Computed values

[HSE06 on a learned potential's paths] BaY2O4 in Pnma, oxygen diffusion via vacancies, ion charge: -2, path: the easiest: migration energy barrier = 0.52 eV